Compound, Symmetry, Method, Result
Cu3Au-type Cu3Pd, -, r2SCAN, "ε″ (interband, 0.5 eV) 8.5; ε″ (interband, 0.75 eV) 7.2; ε″ (interband, 1 eV) 14; ε″ (interband, 1.25 eV) 23; ε″ (interband, 1.5 eV) 23; ε″ (interband, 2 eV) 15"
Pa2CH2, "P-3m1, no. 164", r2SCAN, "ε″ (interband, 3 eV) 12; ε″ (interband, 5 eV) 5.4"
Y4RhIr2 intermetallic, "R-3m, no. 166", r2SCAN, "ε″ (interband, 0.5 eV) 31; ε″ (interband, 0.75 eV) 35; ε″ (interband, 1 eV) 36; ε″ (interband, 1.25 eV) 27; ε″ (interband, 1.5 eV) 24; ε″ (interband, 2 eV) 17"
vanadium aluminum carbide V5AlC2, "Immm, no. 71", r2SCAN, "ε″ (interband, 0.5 eV) 72; ε″ (interband, 0.75 eV) 58; ε″ (interband, 1 eV) 39; ε″ (interband, 1.25 eV) 32; ε″ (interband, 1.5 eV) 26; ε″ (interband, 2 eV) 24"
Sr2PdBi2 intermetallic, "C2/m, no. 12", r2SCAN+rVV10, "ε″ (interband, 3 eV) 10; ε″ (interband, 5 eV) 6.7"
Cr3Ni intermetallic, "Pm-3n, no. 223", r2SCAN, "ε″ (interband, 0.5 eV) 89; ε″ (interband, 0.75 eV) 54; ε″ (interband, 1 eV) 40; ε″ (interband, 1.25 eV) 32; ε″ (interband, 1.5 eV) 29; ε″ (interband, 2 eV) 29"
YbCuPb, P63/mmc, r2SCAN, "ε″ (interband, 3 eV) 9.2; ε″ (interband, 5 eV) 8.2"
Ni2ZnGe2, P-3m1, r2SCAN, "ε″ (interband, 0.5 eV) 21; ε″ (interband, 0.75 eV) 19; ε″ (interband, 1 eV) 22; ε″ (interband, 1.25 eV) 23; ε″ (interband, 1.5 eV) 23; ε″ (interband, 2 eV) 23"
strontium platinum bismuth arsenide Sr2Pt4BiAs3, "P-4m2, no. 115", r2SCAN, "ε″ (interband, 0.5 eV) 86; ε″ (interband, 0.75 eV) 34; ε″ (interband, 1 eV) 20; ε″ (interband, 1.25 eV) 24; ε″ (interband, 1.5 eV) 19; ε″ (interband, 2 eV) 12"
Zr7Zn intermetallic, "P4/mmm, no. 123", r2SCAN, "ε″ (interband, 3 eV) 15; ε″ (interband, 5 eV) 8.3"
CaAu2Sn2 intermetallic, "P4/nmm, no. 129", r2SCAN, "ε″ (interband, 3 eV) 14; ε″ (interband, 5 eV) 5.7"
Ru2PdAl3 intermetallic, "Cmmm, no. 65", r2SCAN, "ε″ (interband, 0.5 eV) 23; ε″ (interband, 0.75 eV) 19; ε″ (interband, 1 eV) 18; ε″ (interband, 1.25 eV) 15; ε″ (interband, 1.5 eV) 14; ε″ (interband, 2 eV) 18"
cerium americium nitride Ce4AmN5, "I4/mmm, no. 139", r2SCAN, "ε″ (interband, 0.5 eV) 25; ε″ (interband, 0.75 eV) 15; ε″ (interband, 1 eV) 12; ε″ (interband, 1.25 eV) 9.9; ε″ (interband, 1.5 eV) 7.0; ε″ (interband, 2 eV) 4.9"
hafnium titanium nitride HfTi3N2, "C2/m, no. 12", r2SCAN, "ε″ (interband, 0.5 eV) 58; ε″ (interband, 0.75 eV) 38; ε″ (interband, 1 eV) 32; ε″ (interband, 1.25 eV) 26; ε″ (interband, 1.5 eV) 22; ε″ (interband, 2 eV) 19"
Ba2Sr3Al9, R-3m, r2SCAN, "ε″ (interband, 0.5 eV) 33; ε″ (interband, 0.75 eV) 37; ε″ (interband, 1 eV) 32; ε″ (interband, 1.25 eV) 32; ε″ (interband, 1.5 eV) 23; ε″ (interband, 2 eV) 21"
MgNbCo2 intermetallic, "Fm-3m, no. 225", r2SCAN, "ε″ (interband, 0.5 eV) 14; ε″ (interband, 0.75 eV) 15; ε″ (interband, 1 eV) 21; ε″ (interband, 1.25 eV) 25; ε″ (interband, 1.5 eV) 29; ε″ (interband, 2 eV) 30"